DFT-PBE predicts that BaPbTi$_{2}$O$_{6}$ (No. 38) (+1.6% strain applied along the [001] axis) has a calculated band gap of 2.32 eV.
DFT (LDA) predicts that Mg2Hg2SSeTe2 (P4mm) (remark: doubtful: it includes the strain energy of another functional's geometry) has a formation energy of -0.53 eV per atom.
DFT-PBEsol predicts that ordered In$_{0.8}$Al$_{0.2}$P$_{0.6}$Sb$_{0.4}$ (No. 8) has a density of 4.962 g/cm³, a mean distance to the nearest neighbour of 2.537 Å, a lattice constant a of 22.33 Å, a lattice constant b of 4.263 Å, a lattice constant c of 6.002 Å and a β of the conventional cell of 105.4 °.
DFT-PBEsol gives GaAl$_{2}$Sb$_{3}$ (No. 119) a density of 4.650 g/cm³, a mean distance to the nearest neighbour of 2.662 Å, a lattice constant a of 4.356 Å, a lattice constant c of 18.41 Å and a mean distance from the Sb site to its 4 nearest neighbours of 2.664 Å.
DFT (r2SCAN) gives Nb$_{4}$TaVC$_{2}$N$_{4}$ (No. 8) (-1% strain applied along the [100] axis) a lattice constant a of 5.850 Å, a lattice constant b of 5.675 Å, a lattice constant c of 7.834 Å, a density of 8.886 g/cm³, a mean distance to the nearest neighbour of 2.203 Å and a shortest distance from Ta to its first shell of neighbours of 2.196 Å.
DFT-PBE gives RbYMo2O6 (P4/mmm) (on the lattice of RbYV2O6) a mean distance to the nearest neighbour of 2.070 Å and a mean distance from the Mo site to its 6 nearest neighbours of 1.935 Å.
DFT (r2SCAN) gives PtZnSi (No. 216) a volume of 16.3 Å³ per atom.
DFT (r2SCAN) gives NaAg$_{2}$ (No. 227) a density of states within about 0.2 eV of the Fermi level of 0.274 states/eV per atom.
AM05 gives Ag (Im-3m) a density of states within about 0.2 eV of the Fermi level of 0.279 states/eV per atom, a mean Fermi velocity of 13.74 10⁵ m/s and an energy relative to the R-3m structure of 28.86 meV/atom.
mBJ gives Sn3SiO8 (C2/m) a hole mass (harmonic mean over directions) of 1.948 m_e.
PBE+U predicts that Cu2V2O7 (C2/m) (+2.25% shear strain between [100] and [010]) has a magnetic moment of 0.00 μB per atom.
PET-OMat-S (machine-learned potential) predicts that PtCoO$_{2}$ (No. 166) (-1.5% strain applied along the [11$\bar{2}$0] axis) has a volume of 10.4 Å³ per atom.